Calculated properties

formula & system & functional & N↑ − N↓ summed over all Mg atoms [electrons] & N↑ − N↓ summed over all O atoms [electrons] & N↑ − N↓ summed over all Sc atoms [electrons] & N↑ − N↓ summed over all Ti atoms [electrons] \\
\hline
MgO (magnesium oxide) & (Sc_{Mg}–Ti_{Mg}) defect complex, Q = +1, S = 1, pseudo-C2v symmetry & HSE & 0.04 & 0.27 & 0.12 & 1.56 \\